Calculated properties

Sr4Ag2Cu2BiAs3 (Imm2)
functional: r2SCAN
D_calc: 6.189 g/cm3
average distance from each atom to its closest neighbor: 2.817 Å
length of lattice vector a: 4.512 Å
cell length b: 17.10 Å
c-axis lattice parameter: 7.837 Å
mean interatomic distance between arsenic and its 3 nearest neighbouring atoms: 2.575 Å

Ag2PbBr4(110) surface (C2/m), film 12.7 angstroms in thickness
functional: vdW-DF2
ionisation energy: 6.62 eV

Co2NiCuAl4 (Pmm2), Pt substituting for Co (site 2 of 2), 1 in 8
functional: N12
density of electronic states g(E) within roughly 0.4 eV on either side of the Fermi level: 0.409 states/eV per atom

CrCo2Zn2 (I4/mmm), neutral antisite Cr on the Zn sublattice, supercell size: 25 atoms
functional: BEEF-vdW
density of electronic states g(E) within roughly 0.4 eV on either side of the Fermi level: 0.855 states/eV per atom
spin polarisation of the electronic states near the Fermi level: 6.10 %
total spin moment m_s of the cell: 3.159 μ_B
maximum atom-resolved spin moment: 2.724 μ_B

Hf3RhS6 (R-3), (11-20) surface, 6.1 Å film
functional: r2SCAN
workfunction: 4.85 eV

orthorhombic iron disilicide
functional: M08-SO
calculated widest DOS gap near the Fermi level E_F: 3.752 eV
calculated energy gap between occupied and unoccupied states: 3.752 eV
expt.: band gap 0.87 eV (β, pseudo-direct, approximate)

Hf5Zn(110) surface (P4/mmm), film 8.9 angstroms in thickness
functional: r2SCAN+D3(BJ)
surface energy γ: 2.08 J/m²

CaAuInGa(010) surface (Cmc21), film 15.8 angstroms in thickness
functional: r2SCAN
calculated E_g: 0.00 eV

Sc3As2Se(010) surface (Immm), film 10.8 angstroms in thickness
functional: r2SCAN
surface energy γ: 0.65 J/m²

CoAl3(0001) surface (P63/mmc), film 3.7 angstroms in thickness
functional: BEEF-vdW
workfunction: 4.07 eV

Ti2VO6(001) surface (Pnnm), film 12.4 angstroms in thickness
functional: PBEsol+DMFT
maximum dynamically screened moment of a d shell in the paramagnetic state: 0.970 μ_B
largest unscreened (instantaneous) d-shell local moment: 1.560 μ_B

Ta3Al2C(001) surface (P4132), film 3.5 angstroms in thickness
functional: r2SCAN+SOC
calculated E_g: 0.00 eV

CaMgP(100) surface (I4/mmm), film 8.2 angstroms in thickness
functional: r2SCAN+D4
surface energy γ: 1.01 J/m²

BeAgVO4 (I-4), neutral Be self-interstitial, 35-atom simulation cell, with respect to the elemental phases
functional: HSE06
remark: doubtful: it includes the strain energy of another functional's geometry
E_form: -1.29 eV

CoAg3Cu2(11-20) surface (P3m1), film 8.2 angstroms in thickness
functional: EAM (force field)
surface energy γ: 1.24 J/m²

Cd2Sn4Zn2O7N (P1), two dopants in close proximity
functional: r2SCAN+D3(BJ)
calculated widest DOS gap near the Fermi level E_F: 0.977 eV
calculated energy gap between occupied and unoccupied states: 0.977 eV

KAgCl3 (C2/c)
functional: r2SCAN
length of lattice vector a: 15.70 Å
cell length b: 4.284 Å
c-axis lattice parameter: 9.865 Å

Sr2AlNbO6 (Fm-3m), In substituting for Al, 1 in 4
functional: HSE06
calculated widest DOS gap near the Fermi level E_F: 4.685 eV
calculated energy gap between occupied and unoccupied states: 4.685 eV

LaRhAl11 (P-1), neutral Al vacancy (next to 12 Al, 1 La and 1 Rh), 26-atom simulation cell, with respect to the elemental phases
functional: PBEsol
E_form: 0.94 eV

AgNi5Se8 (I-4m2), neutral antisite Se on the Ni sublattice (4-fold site), 28-atom simulation cell, with respect to the elemental phases
functional: LDA
remark: doubtful: it includes the strain energy of another functional's geometry
E_form: 0.54 eV

In6P2As3Sb (P1), neutral In vacancy (site 6 of 6), 24-atom simulation cell, with respect to the elemental phases
functional: r2SCAN
E_form: 3.68 eV

Ta4Nb3V (P4/mmm), Mo incorporated on the Nb sublattice (14-fold site), on 1 of 12 sublattice sites
functional: r2SCAN+SOC
density of electronic states g(E) within roughly 0.4 eV on either side of the Fermi level: 1.350 states/eV per atom

PdCuZnAl, slab cut parallel to the (110) plane, about 11 Å thick, with tin in place of the outermost aluminum
functional: r2SCAN
workfunction: 4.52 eV

CuO2Br, slab cut parallel to the (11-20) plane, thickness t ≈ 9 Å (ordered-cell indices), Ag substitution at the outermost Cu sites
functional: rVV10
calculated E_g: 0.00 eV